{"formula": "monoclinic HfO2", "sg": "P21/c", "case": "interstitial Li, in the lowest form on its migration path", "xc": "r²SCAN", "remark": "not checked against measurements", "minimum principal component of the elastic dipole tensor, charge state +1, Fermi level at the valence band maximum (positive for expansion) [eV]": -2.5, "middle of the three eigenvalues of the elastic dipole P, charge state q = +1, Fermi level pinned at the VBM, P > 0 for expansion [eV]": 2.6, "P_1 in the +1 charge state for E_F = E_v (elastic dipole principal values ordered P_1 ≥ P_2 ≥ P_3, positive for dilatation of the crystal) [eV]": 8.0}
{"formula": "4H-CSi", "case": "aluminum substitutional on silicon, lowest-energy configuration for each charge state", "xc": "HSE06", "remark": "not checked against measurements", "P_min (q = 0), lowest principal value of the elastic dipole tensor P_ij (P > 0 for expansion) [eV]": -0.1, "intermediate principal elastic dipole component, charge 0 (sign convention: positive = expansive) [eV]": 7.9, "highest principal component of the elastic dipole tensor, P_max (charge state 0, positive for expansion of the host) [eV]": 7.9}